First-principles data

Task: estimate the r²SCAN+rVV10//rev-vdW-DF2 result for the elementary step HCHO* ⟶ CH2* + O* on a Ru(0001) surface precovered with hexafluoroacetylacetonate at 1.3 nm⁻² (1.59 nm² cell, hfac: hexafluoroacetylacetonate) (remark: the same calculation in rev-vdW-DF2 missed its lab check on clean surfaces' barriers).
Answer: activation barrier relative to the adsorbed reactant 0.92 eV and Ea,rev (from separately adsorbed products) 2.31 eV

Task: estimate the optB88-vdW//rev-vdW-DF2 result for HCOOH* dissociating to HCOO* + H* on Ir(111) at 2.5 Me-amd/nm² (1.61 nm² cell, Me-amd: N,N'-dimethylacetamidinate) (remark: the same calculation in rev-vdW-DF2 missed its lab check on clean surfaces' barriers; the barrier may be too high, as the path starts above the reactants' lowest state).
Answer: activation barrier relative to the adsorbed reactant 0.42 eV and Ea,rev (from separately adsorbed products) 0.88 eV